{"compound": "rutile GeO2 (P42/mnm) with H on 3.12% of the O sites (2.2×10²¹ cm⁻³)", "system": "periodic array of neutral dopants, at the undoped r2SCAN lattice, no spin-orbit coupling", "method": "HSE06 on r²SCAN geometries", "remark": "not checked against measurements; one dopant per cell can't show mixed charge states; dopant states pin the Fermi level, so the carrier count is an estimate", "free-electron count per dopant": 0.39}
{"compound": "heavily Te-doped GaAlAs2 (P-4m2) with 1.56% substitution on the As sublattice (3.4×10²⁰ cm⁻³)", "system": "ordered alloy, periodically repeated neutral dopants, lattice constants fixed at the undoped r2SCAN values, no SOC", "method": "LAK on r²SCAN geometries", "remark": "not checked against measurements", "free-electron count per dopant": 1}
{"compound": "Te-doped InSb (F-43m, 2.3×10²⁰ cm⁻³, 1.56% of Sb sites substituted)", "system": "regular array of uncharged dopant atoms, r2SCAN+rVV10-optimized cell of the undoped host, spin-orbit effects omitted", "method": "r²SCAN", "remark": "not checked against measurements", "free-electron count per dopant": 1}
{"compound": "AlAs (F-43m) with 6.25% of the As atoms replaced by Se (1.4×10²¹ cm⁻³)", "system": "neutral dopants arranged periodically, fixed undoped r2SCAN cell, without spin-orbit interaction", "method": "TASK on r²SCAN geometries", "remark": "not checked against measurements", "free-electron count per dopant": 1}
{"compound": "rhombohedral InGaZnO4 (R3m) with Ta substituting for 11.1% of the Zn (1.4×10²¹ dopants per cm³)", "system": "layered Ga/Zn ordering, periodically repeated neutral impurities of Cs symmetry, r2SCAN lattice of the pure host crystal, spin-orbit coupling not included", "method": "HSE06 on r²SCAN geometries", "remark": "not checked against measurements; another form is close in energy, and other methods may prefer it; one dopant per cell can't show mixed charge states", "free-electron count per dopant": 2}
{"compound": "MgZnO2 in space group Pmc2₁ doped to 1.3×10²¹ cm⁻³ with Al on the Zn sublattice (6.25% of sites)", "system": "ordered alloy, periodically repeated neutral dopants, lattice constants fixed at the undoped r2SCAN values, no SOC", "method": "LAK on r²SCAN geometries", "remark": "not checked against measurements", "free-electron count per dopant": 1}